{"formula": "interstitial H near the Al₂SiO₅/GaN(0001) interface", "case": "5.1 Å into the GaN from interface 2, the N face, (000-1), of GaN against Al2SiO5, bonded to 1 Ga + 1 N at charge +1, bonded to 3 Ga at charge -1", "xc": "HSE06", "remark": "one site in one model; a metastable level; this method missed its lab check", "transition level above valence band of GaN (0/-1) [eV]": 1.90, "transition level below conduction band of GaN (0/-1) [eV]": 1.31, "transition level above valence band of amorphous Al2SiO5 (0/-1) [eV]": 2.85, "transition level below conduction band of amorphous Al2SiO5 (0/-1) [eV]": 2.87}
{"formula": "interstitial H near the interface of SiO2 on the polar faces of GaN", "case": "4.8 Å into the GaN from interface 2, the N face, (000-1), of GaN against SiO2, bonded to 1 N at charge +1, bonded to 3 Ga at charge -1", "xc": "HISS", "remark": "one site in one model; the same calculation in HSE06 missed its lab check", "transition level above valence band of GaN (+1/-1) [eV]": 3.27}
{"formula": "near-interfacial oxygen vacancy in the Al₂O₃/GaN(0001) system", "case": "3.8 Å inside the a-Al₂O₃ layer, measured from interface 2 with the N-face (0001̄) of GaN, site bonded to 4 Al atoms", "xc": "HSE06", "remark": "one site in one model; a metastable level; the glass itself may hold the carrier; this method missed its lab check", "transition level above valence band of GaN (+1/0) [eV]": 3.16, "transition level below conduction band of GaN (+1/0) [eV]": 0.05, "transition level above valence band of amorphous Al2O3 (+1/0) [eV]": 4.20, "transition level below conduction band of amorphous Al2O3 (+1/0) [eV]": 1.24}
{"formula": "interstitial H at the interfaces of Si₃N₄ on both polar surfaces of GaN", "case": "within amorphous Si₃N₄, 2.5 Å from interface 2, where it meets the (0001̄) nitrogen face of GaN, attached to 1 N at charge +1 versus 1 Si at charge -1", "xc": "TASK", "remark": "one site in one model; one charge is only metastable; the H stays a proton, with its electrons on the stack's own atoms; the same calculation in HSE06 missed its lab check", "transition level above valence band of GaN (+1/0) [eV]": 3.96}
{"formula": "interstitial H in the near-interface region of a pseudomorphic Al₀.₂₅Ga₀.₇₅N/GaN(0001) heterostructure", "case": "5.0 Å into the Al0.25Ga0.75N from interface 1, the Ga face, (0001), of GaN against Al0.25Ga0.75N, bonded to 1 Ga + 1 N at charge +1, bonded to 1 Al + 2 Ga at charge -1", "xc": "r2SCAN", "remark": "one site in one model; a metastable level in HSE06; the same calculation in HSE06 missed its lab check", "transition level above valence band of GaN (0/-1) [eV]": 1.45}